Simulation summary

With GFN1-xTB (tight binding), we obtain for ordered Sn0.25Ge0.75 (space group P-3m1) (+1.5% biaxial strain in the (0001) plane) an E(ε) − E(0) of 3.930 meV/atom and an average of the two in-plane principal stresses (tension taken as positive) of 1.474 GPa.
With PET-OMat-S (machine-learned potential), we obtain for ordered Hf0.25Zr0.5Ti0.25Si (space group Pm) (+2% biaxial strain in the (001) plane) a mean atomic volume of 17.3 Å³/atom.